Computed values

compound & space group & system & functional & remark & result \\
\hline
m-hafnium dioxide & - & In-on-Hf substitution neighboring interstitial H, M_tot = 1 μ_B at q = +1, M_tot = 0 μ_B at q = 0 & hybrid DFT (HSE06) & the host also self-traps holes; from an extrapolated curve; such barriers missed their lab check, and real ones can be far lower & classical barrier for hole capture at charge state 0 (configuration-coordinate diagram) 0.14 eV; Marcus activation energy for hole capture by the defect in charge state 0 0.17 eV \\
4H-SiC & P63mc & S on C's site next to a vacancy of C, on the hexagonal site of C and the hexagonal site of C, net spin 1 μB at charge +1 and 0 μB at charge 0 & DD-r²SCAN & such barriers missed their lab check, and real ones can be far lower & height of the crossing point above the initial-state minimum in the configuration coordinate diagram, electron capture at q = +1 0.80 eV; Marcus barrier for electron capture in charge state +1 0.55 eV; classical barrier for hole capture at charge state 0 (configuration-coordinate diagram) 2.00 eV; Marcus activation energy for hole capture by the defect in charge state 0 0.68 eV \\